With DFT-r2SCAN, we obtain for Sc8PtAg2 in C2/m a Vzz at the Pt nucleus of -11.6 ×10²¹ V/m² and a Pt quadrupolar asymmetry parameter ηQ of 0.56.

Calculations on Sc4AuInC2 in P-6m2 with DFT-r2SCAN yield a Vzz at the Au nucleus of 5.55 ×10²¹ V/m², an Au quadrupolar asymmetry parameter ηQ of 0.00, an Au quadrupolar coupling magnitude of 73.4 MHz and an Au NQR frequency ν_NQR (highest line) of 36.7 MHz.

With DFT-r2SCAN, we obtain for Mg6Pt5Au in Cmmm a Vzz at the Au nucleus of 19.8 ×10²¹ V/m², an Au quadrupolar asymmetry parameter ηQ of 0.05, an Au quadrupolar coupling magnitude of 262 MHz and an Au NQR frequency ν_NQR (highest line) of 131 MHz.

Calculations on SrPdPt3B in P6/mmm with DFT-r2SCAN yield a Vzz at the Pt nucleus of -22.7 ×10²¹ V/m² and a Pt quadrupolar asymmetry parameter ηQ of 0.76.